Relaxed structures from a DFT study of Sb on In's site in InAlP2 (P-4m2)

They can include metastable forms and reference structures, such as a clean host or a free molecule. Learned potentials proposed many of the starting structures, and made any amorphous part.

A periodic cell (Al12In11P24Sb, charge -1, net moment 1 μB), relaxed in HSE06:
48
Lattice="-4.0164 -8.0328 -5.6938 4.0164 -8.0328 5.6938 -8.0328 4.0164 5.6938" pbc="T T T"
Al -2.084 -10.035 -2.863
Al -6.061 -5.992 -2.752
Al -2.004 -6.002 -2.748
P -2.017 -12.057 -1.562
P -6.031 -8.04 -1.526
P -1.994 -8.047 -1.532
P -6.075 -3.97 -1.487
P -1.959 -3.992 -1.492
In -0.033 -12.117 0.023
In -4.005 -8.027 -0.001
In -0.004 -8.003 0.033
In -4.011 -4.015 -0.009
In -8.076 -4.03 0.052
In 0.017 -3.854 0.073
P -0.021 -10.05 1.508
P -4.013 -10.038 1.536
P -0.008 -5.954 1.522
P 0.012 -1.769 1.457
P -8.066 -6.053 1.573
P -4.03 -6.022 1.552
P -8.065 -2.008 1.577
P -4.006 -2.028 1.569
P -0.022 -13.899 1.826
Al -6.03 -10.093 2.841
Al -2.008 -10.036 2.842
Al -2.003 -6.006 2.836
Al 1.991 -6.037 2.838
Al -1.936 -1.981 2.803
Al -6.043 -6.063 2.857
Al -6.033 -2.036 2.851
P -5.892 -12.167 3.991
P 1.898 -8.11 3.996
P -2.008 -8.023 4.136
P -6.044 -4.046 4.143
P -2.006 -3.994 4.127
P -6.05 -8.084 4.152
P -6.04 -0.043 4.163
Sb -8.021 -11.467 5.294
In -4.023 -8.061 5.672
In 0.019 -8.089 5.679
In -4.015 -4.04 5.672
In 0.001 -4.022 5.688
In -4.022 -0.027 5.706
P -4.008 -6.058 7.217
P 0.04 -6.066 7.199
P -4.027 -2.047 7.238
Al -6.045 -6.105 8.479
Al -1.969 -6.139 8.473

A periodic cell (Al12In11P24Sb, charge -2), relaxed in HSE06:
48
Lattice="-4.0164 -8.0328 -5.6938 4.0164 -8.0328 5.6938 -8.0328 4.0164 5.6938" pbc="T T T"
Al -2.117 -10.059 -2.846
Al -6.05 -5.999 -2.742
Al -2.016 -6.004 -2.743
P -2.015 -12.05 -1.532
P -6.023 -8.056 -1.52
P -1.986 -8.055 -1.529
P -6.09 -3.98 -1.466
P -1.941 -4.001 -1.477
In -0.013 -12.159 0.003
In -4.013 -12.058 0.024
In -3.993 -8.038 0.005
In -8.119 -4.043 0.038
In -4.008 -4.02 -0.013
In -0.008 -8.014 0.059
In 0.015 -3.871 0.118
P -0.012 -10.074 1.507
P -0.003 -1.818 1.502
P -4.026 -10.033 1.559
P -8.086 -6.06 1.573
P -4.019 -6.024 1.554
P 0.011 -5.976 1.552
P -8.081 -2.015 1.566
P -3.996 -2.041 1.58
P -0.027 -13.858 1.85
Al -2 -10.056 2.838
Al -6.044 -6.049 2.842
Al -6.043 -2.043 2.842
Al -1.918 -2.03 2.832
Al -6.087 -10.09 2.858
Al -1.989 -6.029 2.851
P -5.86 -12.181 3.9
P 1.973 -8.104 3.99
P -6.034 -8.058 4.136
P -1.972 -8.051 4.148
P -6.065 -4.045 4.138
P -2.015 -4.029 4.162
P -6.064 -0.057 4.155
Sb -7.938 -11.39 5.223
In -4.011 -8.067 5.658
In 0.089 -8.11 5.671
In -4.04 -4.054 5.675
In -4.034 -0.024 5.683
P -4.012 -6.074 7.214
P 0.056 -6.094 7.201
P -4.04 -2.041 7.204
Al -1.966 -6.167 8.455
Al -6.038 -6.113 8.493
Al -5.998 -2.019 8.566

A periodic cell (Al12In11P24Sb, charge +2), relaxed in DD-RSH-CAM:
48
Lattice="-4.0164 -8.0328 -5.6938 4.0164 -8.0328 5.6938 -8.0328 4.0164 5.6938" pbc="T T T"
Al -6.081 -6.065 -2.844
P -2.039 -12.008 -1.566
P -2.043 -4.056 -1.58
P -6.022 -4.041 -1.593
P -6.014 -8.04 -1.547
P -2.015 -8.038 -1.535
In -4.038 -12.023 -0.001
In -4.02 -8.042 0.028
In -7.973 -4.027 0.039
In -4.034 -4.042 -0.002
P -0.007 -14.067 1.499
P -8.011 -6.04 1.548
P -8.017 -2.001 1.535
P -4.031 -2.029 1.537
P -0.001 -2 1.489
P -4.034 -10.055 1.584
P 0.008 -10.037 1.575
P -4.007 -6.029 1.555
P 0.021 -6.029 1.574
Al -6.051 -9.992 2.846
Al -9.991 -5.984 2.842
Al -6.004 -6.016 2.849
Al -2.002 -6.017 2.842
Al -9.994 -2.056 2.842
Al -6.024 -2.024 2.848
Al -2.056 -1.979 2.84
Al -2.012 -10.042 2.851
P -6.003 -8.017 4.145
P -1.976 -8.029 4.127
P -6.023 -4.018 4.138
P -1.987 -3.993 4.1
P -6.015 -0.017 4.137
P -6.036 -12.048 4.189
P 2.001 -8.032 4.177
In -8.03 -7.969 5.637
In -8.038 -0.067 5.632
In -3.987 -8.027 5.683
Sb 4.003 -8.031 5.682
In -8.016 -4.016 5.695
In -4.001 -4.006 5.659
In -4.011 -0.007 5.692
In -0.051 -8.022 5.762
P -4.019 -6.01 7.223
P -4.011 -2.018 7.236
P -0.043 -5.983 7.263
Al -5.998 -6.076 8.524
Al -2.057 -6.067 8.541
Al -5.989 -1.953 8.533

A periodic cell (Al12In11P24Sb, charge +1, net moment 1 μB), relaxed in DD-RSH-CAM:
48
Lattice="-4.0164 -8.0328 -5.6938 4.0164 -8.0328 5.6938 -8.0328 4.0164 5.6938" pbc="T T T"
Al -6.062 -6.035 -2.828
P -2.017 -12.042 -1.56
P -6.017 -8.036 -1.55
P -2.009 -8.034 -1.551
P -6.028 -4.019 -1.563
P -2.017 -4.025 -1.56
In -4.011 -8.033 0.008
In -8.009 -4.013 0.025
In -4.021 -4.028 -0.002
P -8.029 -6.03 1.548
P -8.034 -1.997 1.548
P -4.025 -2.019 1.546
P -0.014 -14.009 1.577
P -4.017 -10.044 1.556
P 0.003 -10.039 1.56
P -4.015 -6.026 1.551
P 0.008 -6.025 1.56
P -0.008 -2.05 1.563
Al -6.031 -10.011 2.826
Al -2.008 -10.041 2.846
Al -6.019 -6.021 2.845
Al -2.008 -6.024 2.843
Al -6.028 -2.016 2.845
Al -10.015 -6.013 2.856
Al -10.018 -2.021 2.858
Al -2.041 -2.002 2.858
P -5.985 -12.051 4.104
P -6.019 -8.028 4.136
P -1.996 -8.033 4.131
P 1.981 -8.036 4.114
P -6.03 -4.017 4.135
P -2.004 -4.014 4.125
P -6.019 -0.007 4.135
Sb -8.024 -12.046 5.692
In -8.031 -8.002 5.665
In -4.006 -8.029 5.682
In -0.019 -8.038 5.717
In -8.026 -4.015 5.697
In -4.016 -4.019 5.674
In -0.008 -4.007 5.69
In -8.031 -0.032 5.663
In -4.013 -0.001 5.689
P -4.016 -6.021 7.232
P -0.011 -6.016 7.242
P -4.014 -2.015 7.231
Al -6.01 -6.055 8.522
Al -2.022 -6.056 8.521
Al -6.006 -1.981 8.522

A periodic cell (Al12In11P24Sb), relaxed in DD-RSH-CAM with forces of up to 0.11 eV/Å left:
48
Lattice="-4.0164 -8.0328 -5.6938 4.0164 -8.0328 5.6938 -8.0328 4.0164 5.6938" pbc="T T T"
Al -2.001 -10.039 -2.814
Al -6.048 -5.998 -2.804
Al -2.002 -5.994 -2.804
P -2.002 -8.019 -1.55
P -1.998 -12.057 -1.544
P -6.018 -8.017 -1.537
P -6.038 -3.989 -1.528
P -1.991 -3.983 -1.528
In -4.015 -12.045 0.003
In 0.001 -12.044 0.007
In -8.032 -8.022 0.005
In -4.001 -8.009 0.005
In -0.003 -8.017 0.022
Sb -12.02 -3.992 0.014
In -8.046 -3.987 0.019
In -4.013 -4.006 0.004
P -4.001 -10.025 1.54
P 0 -10.033 1.554
P -8.047 -6.009 1.554
P -4.023 -6.009 1.56
P -0.004 -6.002 1.557
P -0.015 -2.063 1.637
P -8.048 -1.981 1.568
P -4.022 -2.001 1.56
P -0.014 -13.949 1.664
Al -6.014 -10.021 2.814
Al -2.005 -10.031 2.85
Al -6.035 -6.016 2.85
Al -2.011 -6.016 2.853
Al -6.032 -1.999 2.852
Al -2.034 -2.003 2.883
P -5.943 -12.049 4.035
P -6.033 -8.031 4.137
P -2.006 -8.026 4.141
P 1.966 -8.032 4.063
P -6.042 -4.008 4.141
P -6.023 0.011 4.143
P -2.018 -4.017 4.152
In -4.019 -8.022 5.683
In 0.015 -8.042 5.685
In -4.031 -4.02 5.69
In -8.022 0.024 5.7
P -4.012 -6.021 7.242
P 0.016 -6.036 7.231
P -4.017 -2.007 7.234
Al -6.017 -6.031 8.523
Al -1.993 -6.04 8.507
Al -6.022 -1.99 8.523

A periodic cell (Al12In11P24Sb, charge -1, net moment 1 μB), relaxed in DD-RSH-CAM with forces of up to 0.10 eV/Å left:
48
Lattice="-4.0164 -8.0328 -5.6938 4.0164 -8.0328 5.6938 -8.0328 4.0164 5.6938" pbc="T T T"
Al -2.089 -10.032 -2.869
Al -6.061 -5.995 -2.75
Al -2.004 -6.005 -2.747
P -2.019 -12.052 -1.57
P -6.03 -8.042 -1.532
P -1.994 -8.049 -1.537
P -6.078 -3.97 -1.494
P -1.957 -3.994 -1.498
In -0.034 -12.124 0.02
In -4.005 -8.028 0
In -0.003 -8.003 0.034
In -4.012 -4.015 -0.011
In -8.079 -4.03 0.054
In 0.018 -3.849 0.075
P 0.011 -1.749 1.448
P -0.02 -10.055 1.512
P -4.016 -10.039 1.545
P -0.005 -5.952 1.529
P -8.068 -6.055 1.579
P -4.03 -6.021 1.558
P -8.066 -2.006 1.582
P -4.005 -2.03 1.575
P -0.023 -13.91 1.829
Al -6.033 -10.094 2.845
Al -2.007 -10.036 2.841
Al -2.002 -6.005 2.836
Al 1.993 -6.037 2.842
Al -1.932 -1.979 2.798
Al -6.043 -6.063 2.856
Al -6.033 -2.037 2.851
P -5.901 -12.169 3.992
P 1.907 -8.111 3.998
P -6.05 -8.083 4.146
P -2.004 -8.023 4.13
P -6.045 -4.047 4.137
P -2.005 -3.991 4.118
P -6.041 -0.045 4.158
Sb -8.02 -11.46 5.295
In -4.021 -8.06 5.672
In 0.022 -8.09 5.681
In -4.014 -4.04 5.67
In 0 -4.021 5.688
In -4.022 -0.029 5.706
P -4.008 -6.057 7.223
P 0.039 -6.065 7.205
P -4.027 -2.049 7.244
Al -6.044 -6.106 8.481
Al -1.97 -6.141 8.475

A periodic cell (Al12In11P24Sb, charge -2), relaxed in DD-RSH-CAM:
48
Lattice="-4.0164 -8.0328 -5.6938 4.0164 -8.0328 5.6938 -8.0328 4.0164 5.6938" pbc="T T T"
Al -2.122 -10.056 -2.851
Al -6.051 -6.001 -2.74
Al -2.015 -6.007 -2.742
P -2.015 -12.047 -1.54
P -6.021 -8.058 -1.525
P -1.986 -8.057 -1.535
P -6.095 -3.98 -1.471
P -1.939 -4.003 -1.482
In -0.014 -12.162 0.003
In -4.014 -12.057 0.024
In -3.992 -8.038 0.006
In -8.125 -4.043 0.04
In -4.009 -4.021 -0.015
In -0.008 -8.014 0.06
In 0.016 -3.865 0.12
P -0.01 -10.078 1.513
P -0.004 -1.796 1.491
P -4.028 -10.034 1.567
P -8.088 -6.061 1.579
P -4.02 -6.023 1.56
P 0.012 -5.974 1.559
P -8.081 -2.014 1.572
P -3.996 -2.043 1.587
P -0.028 -13.869 1.852
Al -1.999 -10.056 2.838
Al -6.045 -6.049 2.842
Al -6.043 -2.044 2.842
Al -1.914 -2.028 2.827
Al -6.089 -10.091 2.859
Al -1.99 -6.028 2.852
P -5.869 -12.183 3.897
P 1.983 -8.105 3.992
P -6.035 -8.058 4.13
P -1.968 -8.05 4.143
P -6.066 -4.045 4.132
P -2.014 -4.026 4.154
P -6.066 -0.059 4.151
Sb -7.934 -11.396 5.231
In -4.01 -8.066 5.657
In 0.093 -8.111 5.673
In -4.04 -4.054 5.673
In -4.034 -0.024 5.683
P -4.012 -6.074 7.22
P 0.056 -6.094 7.208
P -4.042 -2.042 7.21
Al -1.968 -6.17 8.456
Al -6.035 -6.114 8.495
Al -5.997 -2.019 8.57
